Crystal & Symmetry & Theory & Computed E$_g$^dir [eV] & Computed SOC-corrected band gap [eV] \\
\hline
Ca$_2$NF & R-3m, no. 166 & HSE & 3.10 & 3.10 \\